Calculations on Br substituting for O in TiO2 (P6222) (16.7% Br) with rSCAN yield a net spin magnetisation per cell of 1 Bohr magnetons and a highest spin moment of any atom of 0.315 Bohr magnetons.

Calculations on P substituting for C (next to 1 In and 3 V) in InVC2 (R3m) (7.14% P) with BLYP (remark: doubtful: the moment doesn't fit the electron count, so bands are partly filled on this k-mesh) yield a net spin magnetisation per cell of 0.531 Bohr magnetons and a highest spin moment of any atom of 0.067 Bohr magnetons.

With PBE, we obtain for neutral Sb$_{\mathrm{Mn}}$ in C1b MnPtSb (24-atom cell) a net spin magnetisation per cell of 28.61 Bohr magnetons and a highest spin moment of any atom of 3.895 Bohr magnetons.

Calculations on neutral V$_{\mathrm{Sc}}$ in GaIn$_{2}$O$_{6}$Sc (#146) (40-atom cell) with r²SCAN+D3(BJ)-ATM yield a net spin magnetisation per cell of 3 Bohr magnetons and a highest spin moment of any atom of 0.594 Bohr magnetons.